[optB88-vdW] cubic palladium diselenide (remark: doubtful: it includes the strain energy of another functional's geometry): ΔE vs. 1T structure = 27.79 meV/atom
[RPA@r2SCAN] PtTe2 [P63/mmc]: ΔE vs. 1T structure = 315.2 meV/atom